Calculated properties

Calculations on Heusler Pd2ScAl (Fm-3m, #225) (r2SCAN structure) with PBEsol + Boltzmann transport with a constant mean free path (remark: not checked against measurements; the lattice has imaginary phonons at 295 K in one or more functionals) yield a transverse ordinary magnetoresistance Δρ/ρ_0 (three-axis mean, B × mean free path = 100 T·nm) of 0.90 %, a transverse ordinary magnetoresistance Δρ/ρ_0 (three-axis mean, B × mean free path = 1000 T·nm) of 26 %, an orbital magnetoresistance with field parallel to current (average of three axes, B times mean free path = 100 T nm) of 0.27 % and an orbital magnetoresistance with field parallel to current (average of three axes, B times mean free path = 1000 T nm) of 6.9 %.

Calculations on LaNi2Si (R-3m, #166) (r2SCAN structure) with PBEsol + Boltzmann transport with a constant mean free path (remark: not checked against measurements) yield a transverse ordinary magnetoresistance Δρ/ρ_0 (three-axis mean, B × mean free path = 100 T·nm) of 1.3 %, a transverse ordinary magnetoresistance Δρ/ρ_0 (three-axis mean, B × mean free path = 1000 T·nm) of 27 %, an orbital magnetoresistance with field parallel to current (average of three axes, B times mean free path = 100 T nm) of 0.61 % and an orbital magnetoresistance with field parallel to current (average of three axes, B times mean free path = 1000 T nm) of 13 %.

Calculations on La3Ni4Ga2 (C2/m) (r2SCAN structure, axes b < c < a) with r2SCAN + Boltzmann transport with a constant mean free path (remark: not checked against measurements) yield a transverse ordinary magnetoresistance Δρ/ρ_0 (three-axis mean, B × mean free path = 100 T·nm) of 3.0 %, a transverse ordinary magnetoresistance Δρ/ρ_0 (three-axis mean, B × mean free path = 1000 T·nm) of 71 %, an orbital magnetoresistance with field parallel to current (average of three axes, B times mean free path = 100 T nm) of 1.6 % and an orbital magnetoresistance with field parallel to current (average of three axes, B times mean free path = 1000 T nm) of 30 %.

With PBEsol + Boltzmann transport with a constant mean free path, we obtain for SrIrIn4 (Pmma, #51) (r2SCAN structure, axes b < c < a) (remark: not checked against measurements) a transverse ordinary magnetoresistance Δρ/ρ_0 (three-axis mean, B × mean free path = 100 T·nm) of 1.9 %, a transverse ordinary magnetoresistance Δρ/ρ_0 (three-axis mean, B × mean free path = 1000 T·nm) of 54 %, an orbital magnetoresistance with field parallel to current (average of three axes, B times mean free path = 100 T nm) of 0.54 % and an orbital magnetoresistance with field parallel to current (average of three axes, B times mean free path = 1000 T nm) of 9.2 %.

With LAK + Boltzmann transport with a constant mean free path, we obtain for ScPtP (Pnma, #62) (r2SCAN structure, axes b < a < c) (remark: not checked against measurements; its Fermi surface is small, so slight doping could change this greatly) a transverse ordinary magnetoresistance Δρ/ρ_0 (three-axis mean, B × mean free path = 100 T·nm) of 4.8 %, a transverse ordinary magnetoresistance Δρ/ρ_0 (three-axis mean, B × mean free path = 1000 T·nm) of 210 %, an orbital magnetoresistance with field parallel to current (average of three axes, B times mean free path = 100 T nm) of 1.5 % and an orbital magnetoresistance with field parallel to current (average of three axes, B times mean free path = 1000 T nm) of 34 %.

Calculations on 1T-hafnium ditelluride (r2SCAN structure) with PBEsol + Boltzmann transport with a constant mean free path (remark: not checked against measurements; without dispersion, so weakly bound layers or chains may lie too far apart; it has a gap, or nearly one, in some functional, so may be no metal; the lattice has imaginary phonons at 295 K in one or more functionals) yield a transverse ordinary magnetoresistance Δρ/ρ_0 (three-axis mean, B × mean free path = 100 T·nm) of 2.0 %, a transverse ordinary magnetoresistance Δρ/ρ_0 (three-axis mean, B × mean free path = 1000 T·nm) of 88 %, an orbital magnetoresistance with field parallel to current (average of three axes, B times mean free path = 100 T nm) of 0.78 % and an orbital magnetoresistance with field parallel to current (average of three axes, B times mean free path = 1000 T nm) of 16 %.

Calculations on LaPdIn2 (Cmcm, #63) (r2SCAN structure, axes a < c < b) with PBEsol + Boltzmann transport with a constant mean free path (remark: not checked against measurements) yield a transverse ordinary magnetoresistance Δρ/ρ_0 (three-axis mean, B × mean free path = 100 T·nm) of 1.8 %, a transverse ordinary magnetoresistance Δρ/ρ_0 (three-axis mean, B × mean free path = 1000 T·nm) of 42 %, an orbital magnetoresistance with field parallel to current (average of three axes, B times mean free path = 100 T nm) of 0.88 % and an orbital magnetoresistance with field parallel to current (average of three axes, B times mean free path = 1000 T nm) of 20 %.

Calculations on Y2Al (Pnma, #62) (r2SCAN structure, axes b < a < c) with LAK + Boltzmann transport with a constant mean free path (remark: not checked against measurements) yield a transverse ordinary magnetoresistance Δρ/ρ_0 (three-axis mean, B × mean free path = 100 T·nm) of 1.6 %, a transverse ordinary magnetoresistance Δρ/ρ_0 (three-axis mean, B × mean free path = 1000 T·nm) of 42 %, an orbital magnetoresistance with field parallel to current (average of three axes, B times mean free path = 100 T nm) of 0.60 % and an orbital magnetoresistance with field parallel to current (average of three axes, B times mean free path = 1000 T nm) of 8.8 %.

Calculations on BaZnSn (P63/mmc) (r2SCAN structure) with HSE06 + Boltzmann transport with a constant mean free path (remark: not checked against measurements) yield a transverse ordinary magnetoresistance Δρ/ρ_0 (three-axis mean, B × mean free path = 100 T·nm) of 1.9 %, a transverse ordinary magnetoresistance Δρ/ρ_0 (three-axis mean, B × mean free path = 1000 T·nm) of 130 %, an orbital magnetoresistance with field parallel to current (average of three axes, B times mean free path = 100 T nm) of 0.11 % and an orbital magnetoresistance with field parallel to current (average of three axes, B times mean free path = 1000 T nm) of 2.7 %.

Calculations on cubic Laves phase ZrW2 (r2SCAN structure) with r2SCAN + SOC + Boltzmann transport with a constant mean free path (remark: not checked against measurements) yield a transverse ordinary magnetoresistance Δρ/ρ_0 (three-axis mean, B × mean free path = 100 T·nm) of 0.69 %, a transverse ordinary magnetoresistance Δρ/ρ_0 (three-axis mean, B × mean free path = 1000 T·nm) of 26 %, an orbital magnetoresistance with field parallel to current (average of three axes, B times mean free path = 100 T nm) of 0.12 % and an orbital magnetoresistance with field parallel to current (average of three axes, B times mean free path = 1000 T nm) of 4.5 %.

Calculations on RhSb (Pnma, #62) (r2SCAN structure, axes b < a < c) with LAK + Boltzmann transport with a constant mean free path (remark: not checked against measurements) yield a transverse ordinary magnetoresistance Δρ/ρ_0 (three-axis mean, B × mean free path = 100 T·nm) of 1.4 %, a transverse ordinary magnetoresistance Δρ/ρ_0 (three-axis mean, B × mean free path = 1000 T·nm) of 38 %, an orbital magnetoresistance with field parallel to current (average of three axes, B times mean free path = 100 T nm) of 0.55 % and an orbital magnetoresistance with field parallel to current (average of three axes, B times mean free path = 1000 T nm) of 11 %.

Calculations on 1212-type TlSr2CaCu2O7 (r2SCAN structure) with HSE06 + Boltzmann transport with a constant mean free path (remark: not checked against measurements) yield a transverse ordinary magnetoresistance Δρ/ρ_0 (three-axis mean, B × mean free path = 100 T·nm) of 0.93 %, a transverse ordinary magnetoresistance Δρ/ρ_0 (three-axis mean, B × mean free path = 1000 T·nm) of 39 %, an orbital magnetoresistance with field parallel to current (average of three axes, B times mean free path = 100 T nm) of 0.63 % and an orbital magnetoresistance with field parallel to current (average of three axes, B times mean free path = 1000 T nm) of 22 %.

Calculations on PtAg3 (Pm-3m, #221) (r2SCAN structure) with r2SCAN + Boltzmann transport with a constant mean free path (remark: not checked against measurements) yield a transverse ordinary magnetoresistance Δρ/ρ_0 (three-axis mean, B × mean free path = 100 T·nm) of 1.6 %, a transverse ordinary magnetoresistance Δρ/ρ_0 (three-axis mean, B × mean free path = 1000 T·nm) of 23 %, an orbital magnetoresistance with field parallel to current (average of three axes, B times mean free path = 100 T nm) of 0.17 % and an orbital magnetoresistance with field parallel to current (average of three axes, B times mean free path = 1000 T nm) of 2.7 %.

Calculations on Sc3RhC4 (Immm, #71) (r2SCAN structure, axes a < b < c) with HSE06 + Boltzmann transport with a constant mean free path (remark: not checked against measurements; the lattice has imaginary phonons at 295 K in one or more functionals) yield a transverse ordinary magnetoresistance Δρ/ρ_0 (three-axis mean, B × mean free path = 100 T·nm) of 0.59 %, a transverse ordinary magnetoresistance Δρ/ρ_0 (three-axis mean, B × mean free path = 1000 T·nm) of 25 %, an orbital magnetoresistance with field parallel to current (average of three axes, B times mean free path = 100 T nm) of 0.18 % and an orbital magnetoresistance with field parallel to current (average of three axes, B times mean free path = 1000 T nm) of 5.1 %.

Calculations on MoSn2 (P6222, #180) (r2SCAN structure) with PBEsol + Boltzmann transport with a constant mean free path (remark: not checked against measurements) yield a transverse ordinary magnetoresistance Δρ/ρ_0 (three-axis mean, B × mean free path = 100 T·nm) of 2.5 %, a transverse ordinary magnetoresistance Δρ/ρ_0 (three-axis mean, B × mean free path = 1000 T·nm) of 75 %, an orbital magnetoresistance with field parallel to current (average of three axes, B times mean free path = 100 T nm) of 0.79 % and an orbital magnetoresistance with field parallel to current (average of three axes, B times mean free path = 1000 T nm) of 16 %.

Calculations on γ-ZrNiH3 (r2SCAN structure, axes a < c < b) with PBEsol + Boltzmann transport with a constant mean free path (remark: not checked against measurements) yield a transverse ordinary magnetoresistance Δρ/ρ_0 (three-axis mean, B × mean free path = 100 T·nm) of 0.59 %, a transverse ordinary magnetoresistance Δρ/ρ_0 (three-axis mean, B × mean free path = 1000 T·nm) of 21 %, an orbital magnetoresistance with field parallel to current (average of three axes, B times mean free path = 100 T nm) of 0.15 % and an orbital magnetoresistance with field parallel to current (average of three axes, B times mean free path = 1000 T nm) of 5.7 %.

With HSE06 + Boltzmann transport with a constant mean free path, we obtain for LiPt3B (P-62m, #189) (r2SCAN structure) (remark: not checked against measurements) a transverse ordinary magnetoresistance Δρ/ρ_0 (three-axis mean, B × mean free path = 100 T·nm) of 2.1 %, a transverse ordinary magnetoresistance Δρ/ρ_0 (three-axis mean, B × mean free path = 1000 T·nm) of 57 %, an orbital magnetoresistance with field parallel to current (average of three axes, B times mean free path = 100 T nm) of 1.1 % and an orbital magnetoresistance with field parallel to current (average of three axes, B times mean free path = 1000 T nm) of 25 %.

With HSE06 + Boltzmann transport with a constant mean free path, we obtain for Ba2Cu3P4 (Ibam, #72) (r2SCAN structure, axes c < a < b) (remark: not checked against measurements) a transverse ordinary magnetoresistance Δρ/ρ_0 (three-axis mean, B × mean free path = 100 T·nm) of 1.1 %, a transverse ordinary magnetoresistance Δρ/ρ_0 (three-axis mean, B × mean free path = 1000 T·nm) of 25 %, an orbital magnetoresistance with field parallel to current (average of three axes, B times mean free path = 100 T nm) of 0.24 % and an orbital magnetoresistance with field parallel to current (average of three axes, B times mean free path = 1000 T nm) of 6.8 %.

With r2SCAN + Boltzmann transport with a constant mean free path, we obtain for MgCu4In (F-43m, #216) (r2SCAN structure) (remark: not checked against measurements) a transverse ordinary magnetoresistance Δρ/ρ_0 (three-axis mean, B × mean free path = 100 T·nm) of 1.6 %, a transverse ordinary magnetoresistance Δρ/ρ_0 (three-axis mean, B × mean free path = 1000 T·nm) of 45 %, an orbital magnetoresistance with field parallel to current (average of three axes, B times mean free path = 100 T nm) of 0.92 % and an orbital magnetoresistance with field parallel to current (average of three axes, B times mean free path = 1000 T nm) of 23 %.

Calculations on SrAl2Si2 (P-3m1, #164) (r2SCAN structure) with HSE06 + Boltzmann transport with a constant mean free path (remark: not checked against measurements; its Fermi surface is small, so slight doping could change this greatly) yield a transverse ordinary magnetoresistance Δρ/ρ_0 (three-axis mean, B × mean free path = 100 T·nm) of 6.2 %, a transverse ordinary magnetoresistance Δρ/ρ_0 (three-axis mean, B × mean free path = 1000 T·nm) of 260 %, an orbital magnetoresistance with field parallel to current (average of three axes, B times mean free path = 100 T nm) of 1.8 % and an orbital magnetoresistance with field parallel to current (average of three axes, B times mean free path = 1000 T nm) of 19 %.

Calculations on Bi2Ge3Te6 (R3m) (r2SCAN structure) with PBEsol + Boltzmann transport with a constant mean free path (remark: not checked against measurements; without dispersion, so weakly bound layers or chains may lie too far apart; it has a gap, or nearly one, in some functional, so may be no metal) yield a transverse ordinary magnetoresistance Δρ/ρ_0 (three-axis mean, B × mean free path = 100 T·nm) of 5.0 %, a transverse ordinary magnetoresistance Δρ/ρ_0 (three-axis mean, B × mean free path = 1000 T·nm) of 110 %, an orbital magnetoresistance with field parallel to current (average of three axes, B times mean free path = 100 T nm) of 1.5 % and an orbital magnetoresistance with field parallel to current (average of three axes, B times mean free path = 1000 T nm) of 24 %.

Calculations on BaCd2 (Imma) (r2SCAN structure, axes a < b < c) with r2SCAN + Boltzmann transport with a constant mean free path (remark: not checked against measurements) yield a transverse ordinary magnetoresistance Δρ/ρ_0 (three-axis mean, B × mean free path = 100 T·nm) of 4.8 %, a transverse ordinary magnetoresistance Δρ/ρ_0 (three-axis mean, B × mean free path = 1000 T·nm) of 93 %, an orbital magnetoresistance with field parallel to current (average of three axes, B times mean free path = 100 T nm) of 2.4 % and an orbital magnetoresistance with field parallel to current (average of three axes, B times mean free path = 1000 T nm) of 29 %.

With HSE06 + Boltzmann transport with a constant mean free path, we obtain for LaMgRh (Pnma) (r2SCAN structure, axes b < a < c) (remark: not checked against measurements) a transverse ordinary magnetoresistance Δρ/ρ_0 (three-axis mean, B × mean free path = 100 T·nm) of 3.3 %, a transverse ordinary magnetoresistance Δρ/ρ_0 (three-axis mean, B × mean free path = 1000 T·nm) of 56 %, an orbital magnetoresistance with field parallel to current (average of three axes, B times mean free path = 100 T nm) of 1.4 % and an orbital magnetoresistance with field parallel to current (average of three axes, B times mean free path = 1000 T nm) of 25 %.

Calculations on LaRh3B2 (P6/mmm, #191) (r2SCAN structure) with r2SCAN + SOC + Boltzmann transport with a constant mean free path (remark: not checked against measurements) yield a transverse ordinary magnetoresistance Δρ/ρ_0 (three-axis mean, B × mean free path = 100 T·nm) of 0.81 %, a transverse ordinary magnetoresistance Δρ/ρ_0 (three-axis mean, B × mean free path = 1000 T·nm) of 36 %, an orbital magnetoresistance with field parallel to current (average of three axes, B times mean free path = 100 T nm) of 0.37 % and an orbital magnetoresistance with field parallel to current (average of three axes, B times mean free path = 1000 T nm) of 11 %.

Calculations on LuPtSn (P-62m, #189) (r2SCAN structure) with r2SCAN + Boltzmann transport with a constant mean free path (remark: not checked against measurements) yield a transverse ordinary magnetoresistance Δρ/ρ_0 (three-axis mean, B × mean free path = 100 T·nm) of 0.33 %, a transverse ordinary magnetoresistance Δρ/ρ_0 (three-axis mean, B × mean free path = 1000 T·nm) of 14 %, an orbital magnetoresistance with field parallel to current (average of three axes, B times mean free path = 100 T nm) of 0.12 % and an orbital magnetoresistance with field parallel to current (average of three axes, B times mean free path = 1000 T nm) of 4.1 %.

With r2SCAN + SOC + Boltzmann transport with a constant mean free path, we obtain for RbAgF3 (I4/mcm, #140) (r2SCAN structure) (remark: not checked against measurements) a transverse ordinary magnetoresistance Δρ/ρ_0 (three-axis mean, B × mean free path = 100 T·nm) of 1.3 %, a transverse ordinary magnetoresistance Δρ/ρ_0 (three-axis mean, B × mean free path = 1000 T·nm) of 40 %, an orbital magnetoresistance with field parallel to current (average of three axes, B times mean free path = 100 T nm) of 0.64 % and an orbital magnetoresistance with field parallel to current (average of three axes, B times mean free path = 1000 T nm) of 13 %.

Calculations on BaHg2Tl2 (P42/mnm, #136) (r2SCAN structure) with PBEsol + Boltzmann transport with a constant mean free path (remark: not checked against measurements) yield a transverse ordinary magnetoresistance Δρ/ρ_0 (three-axis mean, B × mean free path = 100 T·nm) of 4.4 %, a transverse ordinary magnetoresistance Δρ/ρ_0 (three-axis mean, B × mean free path = 1000 T·nm) of 69 %, an orbital magnetoresistance with field parallel to current (average of three axes, B times mean free path = 100 T nm) of 2.4 % and an orbital magnetoresistance with field parallel to current (average of three axes, B times mean free path = 1000 T nm) of 28 %.

With HSE06 + Boltzmann transport with a constant mean free path, we obtain for SrHgSn (P63mc, #186) (r2SCAN structure) (remark: not checked against measurements; its Fermi surface is small, so slight doping could change this greatly) a transverse ordinary magnetoresistance Δρ/ρ_0 (three-axis mean, B × mean free path = 100 T·nm) of 8.3 %, a transverse ordinary magnetoresistance Δρ/ρ_0 (three-axis mean, B × mean free path = 1000 T·nm) of 220 %, an orbital magnetoresistance with field parallel to current (average of three axes, B times mean free path = 100 T nm) of 2.7 % and an orbital magnetoresistance with field parallel to current (average of three axes, B times mean free path = 1000 T nm) of 25 %.

With HSE06 + Boltzmann transport with a constant mean free path, we obtain for SrRh2P2 (I4/mmm, #139) (r2SCAN structure) (remark: not checked against measurements) a transverse ordinary magnetoresistance Δρ/ρ_0 (three-axis mean, B × mean free path = 100 T·nm) of 0.74 %, a transverse ordinary magnetoresistance Δρ/ρ_0 (three-axis mean, B × mean free path = 1000 T·nm) of 28 %, an orbital magnetoresistance with field parallel to current (average of three axes, B times mean free path = 100 T nm) of 0.26 % and an orbital magnetoresistance with field parallel to current (average of three axes, B times mean free path = 1000 T nm) of 9.3 %.

With PBEsol + Boltzmann transport with a constant mean free path, we obtain for Ba3Al2Sn2 (Immm) (r2SCAN structure, axes a < b < c) (remark: not checked against measurements) a transverse ordinary magnetoresistance Δρ/ρ_0 (three-axis mean, B × mean free path = 100 T·nm) of 1.1 %, a transverse ordinary magnetoresistance Δρ/ρ_0 (three-axis mean, B × mean free path = 1000 T·nm) of 44 %, an orbital magnetoresistance with field parallel to current (average of three axes, B times mean free path = 100 T nm) of 0.27 % and an orbital magnetoresistance with field parallel to current (average of three axes, B times mean free path = 1000 T nm) of 6.3 %.

Calculations on Zr3O (R32, #155) (r2SCAN structure) with HSE06 + Boltzmann transport with a constant mean free path (remark: not checked against measurements) yield a transverse ordinary magnetoresistance Δρ/ρ_0 (three-axis mean, B × mean free path = 100 T·nm) of 4.9 %, a transverse ordinary magnetoresistance Δρ/ρ_0 (three-axis mean, B × mean free path = 1000 T·nm) of 110 %, an orbital magnetoresistance with field parallel to current (average of three axes, B times mean free path = 100 T nm) of 2.3 % and an orbital magnetoresistance with field parallel to current (average of three axes, B times mean free path = 1000 T nm) of 36 %.

With LAK + Boltzmann transport with a constant mean free path, we obtain for L12 TiIr3 (r2SCAN structure) (remark: not checked against measurements) a transverse ordinary magnetoresistance Δρ/ρ_0 (three-axis mean, B × mean free path = 100 T·nm) of 1.2 %, a transverse ordinary magnetoresistance Δρ/ρ_0 (three-axis mean, B × mean free path = 1000 T·nm) of 33 %, an orbital magnetoresistance with field parallel to current (average of three axes, B times mean free path = 100 T nm) of 0.41 % and an orbital magnetoresistance with field parallel to current (average of three axes, B times mean free path = 1000 T nm) of 7.2 %.